Calculated properties

r2SCAN meta-GGA run on NaTl3Os2O9 [Cmcm] finished: formation energy = -1.12 eV/atom
r2SCAN meta-GGA run on orthorhombic Ca6Ag5Sn [Immm, orthorhombic] finished: formation energy = -0.37 eV/atom
r2SCAN meta-GGA run on Ag2Zn5Ga4 [C2/m] finished: formation energy = 0.09 eV/atom
r2SCAN meta-GGA run on triclinic BaAsO3 [P1, triclinic] finished: formation energy = -2.25 eV/atom
r²SCAN+rVV10 run on monoclinic CuTe2Se2 [C2/c, monoclinic] finished: formation energy = -0.01 eV/atom
r2SCAN meta-GGA run on orthorhombic HfZrP2S2 [Imm2, orthorhombic] finished: formation energy = -1.45 eV/atom
r2SCAN meta-GGA run on BaY3F11 [Pmma] finished: formation energy = -4.30 eV/atom
r2SCAN meta-GGA run on triclinic HfMn11B [P1, triclinic] finished: formation energy = 0.02 eV/atom
r2SCAN meta-GGA run on hexagonal Ti4InGeC2 [P-6m2, hexagonal] finished: formation energy = -0.84 eV/atom
r2SCAN meta-GGA run on LaCe3Y2N6 [C2/m] finished: formation energy = -1.74 eV/atom
r2SCAN meta-GGA run on hexagonal WIrB4 [P-6m2, hexagonal] finished: formation energy = -0.24 eV/atom
r²SCAN+rVV10 run on monoclinic PbBOF3 [P21/c, monoclinic] finished: formation energy = -2.76 eV/atom
r²SCAN+U+rVV10 run on poitevinite (CuSO4·H2O) finished: formation energy = -1.27 eV/atom; vs experimental value: formation enthalpy -1085.8 kJ/mol for CuSO4(H2O)
r2SCAN meta-GGA run on hexagonal Hf6AlP2 [P-62m, hexagonal] finished: formation energy = -0.77 eV/atom
r²SCAN+rVV10 run on monoclinic C9H7BrN2O [P21/c, monoclinic] finished: formation energy = -0.04 eV/atom
r²SCAN+rVV10 run on orthorhombic Cs2P2S6 [Immm, orthorhombic] finished: formation energy = -0.85 eV/atom